{"compound": "β-Ga2O3", "space_group": "C2/m", "system": "As on Ga's site, on the Ga site with 6 O neighbours at a mean 2.00 Å, net spin 1 μB at charge +1 and 0 μB at charge 0, in a metastable form at charge +1", "method": "HISS", "remark": "one charge is never the lowest (negative U); the host also self-traps holes; such values missed their lab check", "vertical emission energy if radiative (hole capture at charge 0) [eV]": 1.72, "vertical photoionization energy (hole release from charge +1) [eV]": 4.69}
{"compound": "anatase TiO2", "space_group": "I41/amd", "system": "v_Ti, net spin 1 μB at charge -1 and 0 μB at charge -2, in a metastable form at charge -1", "method": "HSE06 hybrid DFT", "remark": "one charge is never the lowest (negative U); the host also self-traps holes; such energies were too low in their lab check", "vertical emission energy if radiative (hole capture at charge -2) [eV]": 0.18}
{"compound": "monoclinic ZrO2", "space_group": "P21/c", "system": "Ga on Zr's site, net spin 2 μB at charge +1 and 1 μB at charge 0, in a metastable form at charge +1", "method": "DD-r²SCAN", "remark": "the same atoms are lower as another defect; such values missed their lab check", "vertical emission energy if radiative (electron capture at charge +1) [eV]": 3.87}
{"compound": "HfSiO4", "space_group": "I41/amd", "system": "B on Si's site, net spin 2 μB at charge +1 and 1 μB at charge 0", "method": "HSE06 hybrid DFT", "remark": "the same atoms are lower as another defect; such energies were too low in their lab check", "vertical emission energy if radiative (electron capture at charge +1) [eV]": 5.35, "vertical photoionization energy (hole release from charge +1) [eV]": 1.90}
{"compound": "gallium nitride (GaN)", "system": "Zn_Ga–v_Ga pair, net spin 2 μB at charge -2 and 1 μB at charge -3, in a metastable form at charge -3", "method": "HISS", "remark": "the pair isn't bound at some charges; such values missed their lab check", "vertical emission energy if radiative (electron capture at charge -2) [eV]": 0.65, "vertical photoionization energy (electron release from charge -3) [eV]": 2.09, "vertical emission energy if radiative (hole capture at charge -3) [eV]": 1.97, "vertical photoionization energy (hole release from charge -2) [eV]": 3.41}
{"compound": "θ-Al2O3", "space_group": "C2/m", "system": "v_Al, on the Al site with 4 O neighbours at a mean 1.77 Å, net spin 3 μB at charge +2 and 2 μB at charge +1", "method": "HSE06 hybrid DFT", "remark": "the same atoms are lower as another defect; the spin is unsure; such energies were too low in their lab check", "vertical emission energy if radiative (electron capture at charge +2) [eV]": 4.87, "vertical photoionization energy (hole release from charge +2) [eV]": 1.71}
{"compound": "hexagonal La2O3", "space_group": "P-3m1", "system": "Cu on La's site, net spin 1 μB at charge +1 and 0 μB at charge 0", "method": "DD-r²SCAN", "remark": "it has rearranged away from the named sites; the same atoms are lower as another defect; such values missed their lab check", "vertical emission energy if radiative (electron capture at charge +1) [eV]": 3.63, "vertical photoionization energy (electron release from charge 0) [eV]": 5.87}
{"compound": "zinc-blende SiGe", "space_group": "F-43m", "system": "vacancy of Si next to interstitial O, an ordered alloy, net spin 0 μB at charge 0 and 1 μB at charge -1", "method": "HISS", "remark": "the same atoms are lower as another defect; such values missed their lab check", "vertical emission energy if radiative (electron capture at charge 0) [eV]": 0.55, "vertical photoionization energy (electron release from charge -1) [eV]": 0.84, "vertical emission energy if radiative (hole capture at charge -1) [eV]": 0.51, "vertical photoionization energy (hole release from charge 0) [eV]": 0.80}
{"compound": "indium phosphide (InP)", "system": "Pd_In, net spin 3 μB at charge 0 and 2 μB at charge -1", "method": "HSE06 hybrid DFT", "remark": "the spin is unsure; such energies were too low in their lab check", "vertical emission energy if radiative (electron capture at charge 0) [eV]": 0.50, "vertical photoionization energy (electron release from charge -1) [eV]": 0.84, "vertical emission energy if radiative (hole capture at charge -1) [eV]": 0.51, "vertical photoionization energy (hole release from charge 0) [eV]": 0.85}
{"compound": "indium gallium zinc oxide (InGaZnO4)", "space_group": "P2/m", "system": "Li_Zn–Li_Zn pair, with its cations ordered, net spin 1 μB at charge +1 and 0 μB at charge 0", "method": "DD-r²SCAN", "remark": "such values missed their lab check", "vertical emission energy if radiative (electron capture at charge +1) [eV]": 1.60, "vertical photoionization energy (hole release from charge +1) [eV]": 2.48}
{"compound": "4H-SiC", "space_group": "P63mc", "system": "Sc on Si's site next to a vacancy of Si, on the quasi-cubic site of Si and the quasi-cubic site of Si, net spin 1 μB at charge 0 and 2 μB at charge -1", "method": "HSE06 hybrid DFT", "remark": "the same atoms are lower as another defect; the spin is unsure; may be a broken-symmetry spin state; such energies were too low in their lab check", "vertical emission energy if radiative (electron capture at charge 0) [eV]": 1.60, "vertical photoionization energy (electron release from charge -1) [eV]": 2.41, "vertical emission energy if radiative (hole capture at charge -1) [eV]": 0.73, "vertical photoionization energy (hole release from charge 0) [eV]": 1.54}
{"compound": "monoclinic HfO2", "system": "Ti_Hf–Li_i pair, net spin 1 μB at charge 0 and 2 μB at charge -1", "method": "r2SCAN meta-GGA", "remark": "the host also self-traps holes; such energies were too low in their lab check", "vertical emission energy if radiative (hole capture at charge -1) [eV]": 3.28}
{"compound": "Si", "system": "pair made of a substitutional Au impurity and a vanadium interstitial, net spin 2 μB at charge 0 and 3 μB at charge -1", "method": "DD-r²SCAN", "remark": "such values missed their lab check", "vertical emission energy if radiative (electron capture at charge 0) [eV]": 0.32, "vertical photoionization energy (electron release from charge -1) [eV]": 0.49, "vertical emission energy if radiative (hole capture at charge -1) [eV]": 0.66, "vertical photoionization energy (hole release from charge 0) [eV]": 0.82}
{"compound": "wurtzite AlN", "space_group": "P63mc", "system": "Ti on Al's site next to interstitial H, net spin 0 μB at charge +2 and 1 μB at charge +1, in a metastable form at charge +2", "method": "r2SCAN meta-GGA", "remark": "one charge is never the lowest (negative U); the pair isn't bound at some charges; such energies were too low in their lab check", "vertical emission energy if radiative (electron capture at charge +2) [eV]": 1.84, "vertical photoionization energy (electron release from charge +1) [eV]": 3.52, "vertical emission energy if radiative (hole capture at charge +1) [eV]": 1.39, "vertical photoionization energy (hole release from charge +2) [eV]": 3.07}
{"compound": "Ge", "system": "S_Ge–Sn_Ge pair, net spin 0 μB at charge +2 and 1 μB at charge +1", "method": "r2SCAN meta-GGA", "remark": "depends on the cell's size; such energies were too low in their lab check", "vertical emission energy if radiative (electron capture at charge +2) [eV]": 0.35, "vertical photoionization energy (electron release from charge +1) [eV]": 0.40, "vertical photoionization energy (hole release from charge +2) [eV]": 0.10}
{"compound": "beta-Si3N4", "system": "C_Si–Ti_Si pair, net spin 1 μB at charge -1 and 0 μB at charge -2, in a metastable form at charge -2", "method": "DD-r²SCAN", "remark": "it has rearranged away from the named sites; a lower electronic state was found; such values missed their lab check", "vertical emission energy if radiative (electron capture at charge -1) [eV]": 0.14, "vertical photoionization energy (electron release from charge -2) [eV]": 3.91, "vertical emission energy if radiative (hole capture at charge -2) [eV]": 3.04, "vertical photoionization energy (hole release from charge -1) [eV]": 6.82}